{"compound": "Rh", "space_group": "Fm-3m", "system": "in tension along [111], other stresses relaxed", "method": "r2SCAN meta-GGA", "remark": "run without spin, though a magnetic state lies lower at the highest stress", "transverse strain (along [1-10], at 1% tensile strain) [%]": -0.2, "transverse strain (along [1-10], at 2.5% tensile strain) [%]": -0.5, "transverse strain (along [1-10], at 5% tensile strain) [%]": -0.9, "transverse strain (along [1-10], at 7.5% tensile strain) [%]": -1.3}
{"compound": "MoP (molybdenum monophosphide)", "space_group": "P-6m2", "system": "WC structure, under uniaxial tensile stress along [2-1-10]", "method": "r2SCAN meta-GGA", "transverse strain (perpendicular to the load and to [0001], at 15% tensile strain) [%]": -4.4, "transverse strain (perpendicular to the load and to [0001], at 17.5% tensile strain) [%]": -5.5, "transverse strain (perpendicular to the load and to [0001], at 20% tensile strain) [%]": -6.7, "transverse strain (perpendicular to the load and to [0001], at 22.5% tensile strain) [%]": -8.0, "transverse strain (perpendicular to the load and to [0001], at 25% tensile strain) [%]": -11.1}
{"compound": "MoSi2 (moly disilicide)", "space_group": "I4/mmm", "system": "C11b lattice, tensile axis [100], 4 GPa isotropic pressure maintained, all other σij relaxed, σ and ε taken from the pressurized state", "method": "r2SCAN meta-GGA", "remark": "past the first instability in r2SCAN", "transverse strain (along [010], at 15% tensile strain) [%]": -3.4, "transverse strain (along [010], at 16.2% tensile strain) [%]": -3.9, "transverse strain (along [010], at 17.5% tensile strain) [%]": -4.9, "transverse strain (along [010], at 20% tensile strain) [%]": -8.0}
{"compound": "W (wolfram)", "space_group": "Im-3m", "system": "under [100] uniaxial tensile stress", "method": "r2SCAN meta-GGA", "transverse strain (perpendicular to the load and to [010], at 15% tensile strain) [%]": -4.4, "transverse strain (perpendicular to the load and to [010], at 17.5% tensile strain) [%]": -5.3, "transverse strain (perpendicular to the load and to [010], at 20% tensile strain) [%]": -6.3}